{"formula": "Cu", "sg": "Fm-3m", "case": "in tension along [211], other stresses relaxed", "xc": "DFT-r2SCAN", "remark": "past the first instability in r2SCAN", "Cauchy stress at 10% tensile strain [GPa]": 12.1, "Cauchy stress at 12.5% tensile strain [GPa]": 13.5, "Cauchy stress at 15% tensile strain [GPa]": 14.4, "Cauchy stress at 17.5% tensile strain [GPa]": 14.8, "Cauchy stress at 20% tensile strain [GPa]": 15.0, "Cauchy stress at 22.5% tensile strain [GPa]": 14.6}
{"formula": "tetragonal Al3Nb", "sg": "I4/mmm, No. 139", "case": "D0_22, uniaxial-strain loading perpendicular to (001), no lateral relaxation", "xc": "DFT-r2SCAN", "remark": "past the first instability in r2SCAN", "Cauchy stress at 18% tensile strain [GPa]": 30.4, "Cauchy stress at 21% tensile strain [GPa]": 31.7, "Cauchy stress at 24% tensile strain [GPa]": 32.1, "Cauchy stress at 27% tensile strain [GPa]": 31.9, "Cauchy stress at 30% tensile strain [GPa]": 31.1}
{"formula": "SiO2", "sg": "P42/mnm", "case": "rutile-type structure, in tension along [110], other stresses relaxed", "xc": "DFT-PBEsol", "remark": "past the first instability in r2SCAN", "Cauchy stress at 20% tensile strain [GPa]": 32.8}
{"formula": "TaAl3", "sg": "I4/mmm", "case": "D022 structure, under a constant hydrostatic pressure of 8 GPa, in tension along [100], other stresses relaxed, stress and strain counted from the hydrostatic state", "xc": "RPBE", "remark": "past the first instability in r2SCAN", "Cauchy stress at 13.8% tensile strain [GPa]": 22.5, "Cauchy stress at 14.4% tensile strain [GPa]": 22.2, "Cauchy stress at 15% tensile strain [GPa]": 21.0}
{"formula": "ZrB2", "sg": "P6/mmm", "case": "AlB2-type structure, in tension along [0001], other stresses relaxed", "xc": "DFT-r2SCAN", "Cauchy stress at 1% tensile strain [GPa]": 3.88, "Cauchy stress at 2.5% tensile strain [GPa]": 9.45, "Cauchy stress at 5% tensile strain [GPa]": 18.0, "Cauchy stress at 7.5% tensile strain [GPa]": 25.5, "Cauchy stress at 10% tensile strain [GPa]": 32.0, "Cauchy stress at 12.5% tensile strain [GPa]": 37.4}
{"formula": "cubic AlP", "sg": "F-43m, No. 216", "case": "tensile loading in the [100] direction, uniaxial stress state", "xc": "RPBE", "Cauchy stress at 30% tensile strain [GPa]": 28.1}
{"formula": "AlN", "sg": "P63mc", "case": "ordered alloy with Sn on 1 of 8 Al sites, wurtzite structure, neutral Al7SnN8 cell of symmetry Cm, in tension along [0001], other stresses relaxed", "xc": "DFT-PBEsol", "remark": "may be of another magnetic state; the cell distorts with no load, and only one orientation of that was followed", "Cauchy stress at 13.1% tensile strain [GPa]": 29.4}
{"formula": "cubic Al2MgO4", "sg": "Fd-3m, No. 227", "case": "spinel structure, tensile strain along [110], other stress components free to relax", "xc": "RPBE", "remark": "past the first instability in r2SCAN", "Cauchy stress at 17.5% tensile strain [GPa]": 22.6, "Cauchy stress at 20% tensile strain [GPa]": 23.4, "Cauchy stress at 22.5% tensile strain [GPa]": 24.4, "Cauchy stress at 25% tensile strain [GPa]": 25.1, "Cauchy stress at 27.5% tensile strain [GPa]": 25.9, "Cauchy stress at 30% tensile strain [GPa]": 26.1}
{"formula": "cubic BaF2", "sg": "Fm-3m, No. 225", "case": "C1 (fluorite) structure, fully relaxed tensile deformation in the [100] direction", "xc": "RPBE", "Cauchy stress at 1% tensile strain [GPa]": 0.63, "Cauchy stress at 2.5% tensile strain [GPa]": 1.57, "Cauchy stress at 5% tensile strain [GPa]": 3.17, "Cauchy stress at 7.5% tensile strain [GPa]": 4.80, "Cauchy stress at 10% tensile strain [GPa]": 6.44, "Cauchy stress at 12.5% tensile strain [GPa]": 8.11}
{"formula": "NTi", "sg": "Fm-3m, No. 225", "case": "periodically ordered alloy containing 1 Al_Ti per 8 Ti lattice sites, neutral Ti7AlN8 cell of symmetry Fm-3m, in tension along [100], other stresses relaxed", "xc": "DFT-r2SCAN", "Cauchy stress at 1% tensile strain [GPa]": 5.16, "Cauchy stress at 2.5% tensile strain [GPa]": 11.7, "Cauchy stress at 5% tensile strain [GPa]": 20.2, "Cauchy stress at 7.5% tensile strain [GPa]": 26.4, "Cauchy stress at 10% tensile strain [GPa]": 30.5, "Cauchy stress at 12.5% tensile strain [GPa]": 32.7}
{"formula": "cubic GaSb", "sg": "F-43m, No. 216", "case": "tensile loading in the [111] direction, uniaxial stress state", "xc": "DFT-PBEsol", "remark": "past the first instability in r2SCAN", "Cauchy stress at 15% tensile strain [GPa]": 9.62, "Cauchy stress at 17.5% tensile strain [GPa]": 9.87, "Cauchy stress at 20% tensile strain [GPa]": 9.59}
{"formula": "cubic CaO", "sg": "Fm-3m, No. 225", "case": "tensile loading in the [111] direction, uniaxial stress state", "xc": "DFT-PBEsol", "remark": "past the first instability in r2SCAN", "Cauchy stress at 20% tensile strain [GPa]": 38.1, "Cauchy stress at 22.5% tensile strain [GPa]": 41.6, "Cauchy stress at 25% tensile strain [GPa]": 44.7, "Cauchy stress at 27.5% tensile strain [GPa]": 47.2, "Cauchy stress at 30% tensile strain [GPa]": 49.3, "Cauchy stress at 32.5% tensile strain [GPa]": 51.0}
{"formula": "RuO2", "sg": "P42/mnm", "case": "rutile-type structure, in tension along [100], other stresses relaxed", "xc": "DFT-PBEsol", "remark": "past the first instability in r2SCAN", "Cauchy stress at 17.5% tensile strain [GPa]": 30.8, "Cauchy stress at 20% tensile strain [GPa]": 36.1, "Cauchy stress at 22.5% tensile strain [GPa]": 40.8, "Cauchy stress at 25% tensile strain [GPa]": 44.4, "Cauchy stress at 27.5% tensile strain [GPa]": 46.3, "Cauchy stress at 28.8% tensile strain [GPa]": 46.6}
{"formula": "cubic AlNi", "sg": "Pm-3m, No. 221", "case": "pulled along [100] under a steady isostatic pressure of 8 GPa, otherwise free to deform, stress and strain zeroed after pressurization", "xc": "DFT-PBEsol", "remark": "past the first instability in r2SCAN", "Cauchy stress at 37.5% tensile strain [GPa]": 33.6}
{"formula": "Ru", "sg": "Fm-3m", "case": "in tension along [110], other stresses relaxed", "xc": "DFT-r2SCAN", "remark": "past the first instability in r2SCAN", "Cauchy stress at 5% tensile strain [GPa]": 21.0, "Cauchy stress at 7.5% tensile strain [GPa]": 28.8, "Cauchy stress at 10% tensile strain [GPa]": 34.5, "Cauchy stress at 12.5% tensile strain [GPa]": 38.4, "Cauchy stress at 15% tensile strain [GPa]": 39.9, "Cauchy stress at 17.5% tensile strain [GPa]": 38.5}
{"formula": "Mo", "sg": "Im-3m, No. 229", "case": "periodically ordered alloy containing 1 Sn_Mo per 16 Mo lattice sites, uncharged Mo15Sn ordered cell, symmetry Pm-3m, pulled along [100] under uniaxial stress", "xc": "DFT-r2SCAN", "Cauchy stress at 1% tensile strain [GPa]": 3.24, "Cauchy stress at 2.5% tensile strain [GPa]": 7.74, "Cauchy stress at 5% tensile strain [GPa]": 14.3, "Cauchy stress at 7.5% tensile strain [GPa]": 19.4, "Cauchy stress at 10% tensile strain [GPa]": 22.8, "Cauchy stress at 12.5% tensile strain [GPa]": 24.1}